* the gas-phase insertion GeCl4 + SiHCl → GeCl3SiHCl2: ωB97X-D3(BJ) q_Hirshfeld(Ge) in the product 0.31 e, q_Hirshfeld(Si) in the product 0.28 e